Calculated properties

Calculations on Ga2AgSc (Fm-3m) with GGA-PBEsol (remark: without LO-TO splitting) yield a highest phonon wavenumber at q = 0 (without LO–TO splitting) of 219 cm⁻¹.